HfO2 (polar orthorhombic Pca2₁) doped with Co on 3.12% of the cation sublattice and charge-balanced by vacancies on 1.56% of O sites, unstressed, one Hf31CoO63 special quasi-random structure, single-domain, long axis labelled 1, positive 3 along the polarization relative to the fluorite parent phase by DFT-LDA (remark: not checked against measurements; the gap is narrow, which makes responses unsure) -> piezoelectric constant e33 -1.42 C/m², piezoelectric constant e31 -1.25 C/m², piezoelectric constant e32 -1.43 C/m², piezoelectric constant e15 -0.17 C/m², piezoelectric constant e24 0.68 C/m²
reaction Cu(Me-amd)* + O* → Cu* + CH3NC(CH3)(O)NCH3* on Cu(111), Me-amd: N,N'-dimethylacetamidinate by RPBE//rev-vdW-DF2 (remark: no saddle was found on the path) -> energy of the proposed path's top above the separately adsorbed reactants 1.72 eV
short-circuited SrRuO3/BaTiO3/SrRuO3 (001) capacitor with a tetragonal P4mm film and RuO2-terminated electrodes, 17 cation planes thick, ending in BaO, cubic perovskite SrRuO3 strained to fit the film, abrupt single-domain model, with Pb in place of all the outermost cations at its top interface, polarized away from the top interface by r2SCAN+rVV10 (remark: not checked against measurements; a band edge is near the Fermi level in r2SCAN+rVV10, so carriers may spill into the film) -> out-of-plane electric field in the film (negative if it opposes the polarization) -2.1 MV/cm
the gas-phase dissociation SO2F → SO2 + F by PBE0-D3(BJ)//ωB97X-D3(BJ) (remark: not checked against measurements) -> bond dissociation energy at 0 K 1.99 eV